DFT results

[GGA-PBEsol] monoclinic Sr2CaPbTe4 (No. 10), +0.5% uniaxial strain along [001]: V/N = 34 Å^3/atom
[PET-MAD-S 1.6+D3(BJ) (machine-learned potential)] cubic LiNbIrIn (No. 216) (remark: without LO-TO splitting): highest-frequency Γ mode without LO–TO splitting = 378 cm^-1